Ti-substituted ZrO2 with the tetragonal P42/nmc structure and an Ti cation fraction of 6.25%, Zr30Ti2O64 SQS supercell, one configuration, matched to the polar phase's (111) plane at -3% biaxial strain, own lowest-energy orientation; r²SCAN+rVV10 (remark: this method missed its lab check; the tetragonal cell is distorted, and is tetragonal only on average); energy relative to the polar Pca21 film -40.3 meV per formula unit
antipolar orthorhombic (Pbca) Hf0.5Zr0.5O2, clamped to the polar phase's (001) plane at -1% biaxial strain, in its own lowest orientation, one quasi-random Hf16Zr16O64 cell; HSE06 on r²SCAN+rVV10 geometries (remark: not checked against measurements); energy relative to the polar Pca21 film -17.7 meV per formula unit
La-substituted m-phase Hf0.5Zr0.5O2 (P21/c) with a La cation fraction of 6.25% and a compensating O-vacancy fraction of 1.56%, Hf15Zr15La2O63 SQS supercell, one configuration, matched to the polar phase's (001) plane at +2% biaxial strain, own lowest-energy orientation; r2SCAN meta-GGA (remark: not checked against measurements); energy relative to the polar Pca21 film -52.2 meV per formula unit
antipolar o-HfO2 (Pbca), coherent with the (111) plane of the polar phase at -1% biaxial strain, in its own most stable orientation; r2SCAN meta-GGA (remark: not checked against measurements); energy relative to the polar Pca21 film -19.4 meV per formula unit
polar o-Hf0.5Zr0.5O2 with 3.12% of the cations replaced by Ca and 1.56% of the O sites left vacant as compensation, Zr16Hf15CaO63 SQS supercell, one configuration, matched to the polar phase's (001) plane at -2% biaxial strain, own lowest-energy orientation; HSE06 on r²SCAN+rVV10 geometries (remark: not checked against measurements); energy relative to the polar Pca21 film -27.9 meV per formula unit
polar orthorhombic (Pca21) ZrO2 with Ba on 3.12% of the cation sites and compensating vacancies on 1.56% of the O sites, clamped to the polar phase's (111) plane at +1% biaxial strain, in its own lowest orientation, one quasi-random Zr31BaO63 cell; DFT-LDA (remark: not checked against measurements); energy relative to the polar Pca21 film 0.0 meV per formula unit
Ba-substituted m-phase HfO2 (P21/c) with a Ba cation fraction of 3.12% and a compensating O-vacancy fraction of 1.56%, Hf31BaO63 SQS supercell, one configuration, matched to the polar phase's (111) plane at +2% biaxial strain, own lowest-energy orientation; HSE06 on r²SCAN+rVV10 geometries (remark: not checked against measurements); energy relative to the polar Pca21 film 1.2 meV per formula unit
monoclinic P21/c ZrO2 doped with 6.25% Ge on the cation sites, Zr30Ge2O64 SQS supercell, one configuration, matched to the polar phase's (001) plane at 0% biaxial strain, own lowest-energy orientation; r2SCAN meta-GGA (remark: not checked against measurements); energy relative to the polar Pca21 film -19.2 meV per formula unit
antipolar orthorhombic (Pbca) ZrO2 with Sc on 6.25% of the cation sites and compensating vacancies on 1.56% of the O sites, clamped to the polar phase's (111) plane at -2% biaxial strain, in its own lowest orientation, one quasi-random Zr30Sc2O63 cell; DFT-LDA (remark: not checked against measurements); energy relative to the polar Pca21 film -13.9 meV per formula unit
Mg-doped antipolar orthorhombic Pbca HfO2 with 3.12% Mg on the cation sites and 1.56% charge-compensating O vacancies on the O sites, Hf31MgO63 SQS supercell, one configuration, matched to the polar phase's (001) plane at -2% biaxial strain, own lowest-energy orientation; HSE06 on r²SCAN+rVV10 geometries (remark: not checked against measurements); energy relative to the polar Pca21 film -53.0 meV per formula unit
Y-doped antipolar orthorhombic Pbca Hf0.5Zr0.5O2 with 6.25% Y on the cation sites and 1.56% charge-compensating O vacancies on the O sites, Hf15Zr15Y2O63 SQS supercell, one configuration, matched to the polar phase's (111) plane at +3% biaxial strain, own lowest-energy orientation; DFT-LDA (remark: not checked against measurements); energy relative to the polar Pca21 film -5.8 meV per formula unit
Mg-doped antipolar orthorhombic Pbca Hf0.5Zr0.5O2 with 3.12% Mg on the cation sites and 1.56% charge-compensating O vacancies on the O sites, Zr16Hf15MgO63 SQS supercell, one configuration, matched to the polar phase's (001) plane at -3% biaxial strain, own lowest-energy orientation; DFT-LDA (remark: not checked against measurements); energy relative to the polar Pca21 film -86.1 meV per formula unit
Gd-doped antipolar orthorhombic Pbca ZrO2 with 6.25% Gd on the cation sites and 1.56% charge-compensating O vacancies on the O sites, Zr30Gd2O63 SQS supercell, one configuration, matched to the polar phase's (001) plane at 0% biaxial strain, own lowest-energy orientation; GGA-PBEsol (remark: not checked against measurements); energy relative to the polar Pca21 film -4.0 meV per formula unit
polar o-ZrO2 with 3.12% of the cations replaced by Mg and 1.56% of the O sites left vacant as compensation, Zr31MgO63 SQS supercell, one configuration, matched to the polar phase's (111) plane at +1% biaxial strain, own lowest-energy orientation; GGA-PBEsol (remark: not checked against measurements); energy relative to the polar Pca21 film 0.0 meV per formula unit
monoclinic P21/c HfO2 doped with 6.25% Si on the cation sites, Hf30Si2O64 SQS supercell, one configuration, matched to the polar phase's (001) plane at -2% biaxial strain, own lowest-energy orientation; HSE06 on r²SCAN+rVV10 geometries (remark: not checked against measurements); energy relative to the polar Pca21 film -53.8 meV per formula unit
Gd-doped antipolar orthorhombic Pbca Hf0.5Zr0.5O2 with 6.25% Gd on the cation sites and 1.56% charge-compensating O vacancies on the O sites, Hf15Zr15Gd2O63 SQS supercell, one configuration, matched to the polar phase's (111) plane at +1% biaxial strain, own lowest-energy orientation; r2SCAN meta-GGA (remark: not checked against measurements); energy relative to the polar Pca21 film -7.8 meV per formula unit
tetragonal (P42/nmc) Hf0.5Zr0.5O2 with Ga on 6.25% of the cation sites and compensating vacancies on 1.56% of the O sites, clamped to the polar phase's (111) plane at -1% biaxial strain, in its own lowest orientation, one quasi-random Hf15Zr15Ga2O63 cell; GGA-PBEsol (remark: the same calculation in r2SCAN+rVV10 missed its lab check; the tetragonal cell is distorted, and is tetragonal only on average); energy relative to the polar Pca21 film 2.8 meV per formula unit
antipolar o-ZrO2 (Pbca), coherent with the (111) plane of the polar phase at +1% biaxial strain, in its own most stable orientation; r2SCAN meta-GGA (remark: not checked against measurements); energy relative to the polar Pca21 film -3.9 meV per formula unit
monoclinic P21/c Hf0.5Zr0.5O2 doped with 6.25% Ti on the cation sites, Hf15Zr15Ti2O64 SQS supercell, one configuration, matched to the polar phase's (001) plane at +2% biaxial strain, own lowest-energy orientation; GGA-PBEsol (remark: not checked against measurements); energy relative to the polar Pca21 film -86.5 meV per formula unit
Al-doped antipolar orthorhombic Pbca HfO2 with 6.25% Al on the cation sites and 1.56% charge-compensating O vacancies on the O sites, Hf30Al2O63 SQS supercell, one configuration, matched to the polar phase's (001) plane at -3% biaxial strain, own lowest-energy orientation; DFT-LDA (remark: not checked against measurements); energy relative to the polar Pca21 film -71.2 meV per formula unit
Ge-substituted Hf0.5Zr0.5O2 with the tetragonal P42/nmc structure and an Ge cation fraction of 6.25%, Hf15Zr15Ge2O64 SQS supercell, one configuration, matched to the polar phase's (111) plane at +2% biaxial strain, own lowest-energy orientation; GGA-PBEsol (remark: the same calculation in r2SCAN+rVV10 missed its lab check; the tetragonal cell is distorted, and is tetragonal only on average); energy relative to the polar Pca21 film -6.1 meV per formula unit
Y-doped tetragonal (P42/nmc) ZrO2 with Y on 6.25% of cation sites and compensating vacancies on 1.56% of O sites, Zr30Y2O63 SQS supercell, one configuration, matched to the polar phase's (111) plane at +1% biaxial strain, own lowest-energy orientation; r2SCAN meta-GGA (remark: the same calculation in r2SCAN+rVV10 missed its lab check; the tetragonal cell has distorted in this method); energy relative to the polar Pca21 film 2.9 meV per formula unit
Ce-substituted HfO2 with the tetragonal P42/nmc structure and an Ce cation fraction of 6.25%, Hf30Ce2O64 SQS supercell, one configuration, matched to the polar phase's (001) plane at -1% biaxial strain, own lowest-energy orientation; GGA-PBEsol (remark: the same calculation in r2SCAN+rVV10 missed its lab check); energy relative to the polar Pca21 film 59.8 meV per formula unit
non-polar orthorhombic HfO2 (space group Pbcn) doped with 3.12 cat.% Ca and charge-balanced by oxygen vacancies on 1.56% of oxygen sites, Hf31CaO63 SQS supercell, one configuration, matched to the polar phase's (001) plane at -2% biaxial strain, own lowest-energy orientation; r2SCAN meta-GGA (remark: not checked against measurements); energy relative to the polar Pca21 film 10.8 meV per formula unit
monoclinic P21/c ZrO2 doped with 6.25% Ce on the cation sites, Zr30Ce2O64 SQS supercell, one configuration, matched to the polar phase's (001) plane at -1% biaxial strain, own lowest-energy orientation; r²SCAN+rVV10 (remark: not checked against measurements); energy relative to the polar Pca21 film -12.9 meV per formula unit
polar o-HfO2 with 3.12% of the cations replaced by Sr and 1.56% of the O sites left vacant as compensation, Hf31SrO63 SQS supercell, one configuration, matched to the polar phase's (111) plane at +2% biaxial strain, own lowest-energy orientation; HSE06 on r²SCAN+rVV10 geometries (remark: not checked against measurements); energy relative to the polar Pca21 film 0.0 meV per formula unit
Ce-substituted Hf0.5Zr0.5O2 with the tetragonal P42/nmc structure and an Ce cation fraction of 6.25%, Hf15Zr15Ce2O64 SQS supercell, one configuration, matched to the polar phase's (001) plane at -3% biaxial strain, own lowest-energy orientation; r2SCAN meta-GGA (remark: the same calculation in r2SCAN+rVV10 missed its lab check); energy relative to the polar Pca21 film 8.8 meV per formula unit